Calculated properties

Calculations on an In atom (bonded to 5 O; 2.84 Å from the defect) at interstitial H (charge +1; as a hydroxyl; nearest metals Ga at 2.3 Å, In at 2.8 Å, In at 2.9 Å, In at 3.2 Å and In at 3.3 Å) in a-InGaZnO4 at a low density of 5.53 g/cm³ with HSE06 on r2SCAN geometries (remark: such values missed their lab check, which had only other elements; a learned potential made the glass; the sign means little, as η is near 1) yield a ¹¹⁵In quadrupolar coupling constant C_Q of 118 MHz.